Crystal  Symmetry  System  Method  Remark  Substitution energy E_sub [eV]
In6TeS3Se2  #156  As-for-S substitution (As_S) (site 2 of 3), 1 in 9  SevenNet-0 (machine-learned potential)  doubtful: it includes the strain energy of another functional's geometry  1.1